the mean of r²SCAN and BEEF-vdW gives oxygen adsorbed on Sc(0001) strained by +2% an adsorption energy ΔE_O at θ = 1/4 ML of -6.57 eV, an oxygen adsorption energy for the coverage step from 1/4 to 1/2 ML of -6.51 eV, an energy of adsorption of additional oxygen from 1/2 up to 1 monolayer coverage of -6.40 eV, a work function shift at 1/4 ML coverage of 0.04 eV, a perpendicular O vibrational frequency at 1/4 ML of 258 cm-1 and an energy of interchanging the first and second layers of the O-covered surface of 0.00 eV/atom.
PET-MAD (a learned potential) gives oxygen adsorbed on Al(111) strained by -2.5% an adsorption energy ΔE_O at θ = 1/4 ML of -5.39 eV, an oxygen adsorption energy for the coverage step from 1/4 to 1/2 ML of -5.52 eV, an energy of adsorption of additional oxygen from 1/2 up to 1 monolayer coverage of -5.81 eV and a perpendicular O vibrational frequency at 1/4 ML of 422 cm-1.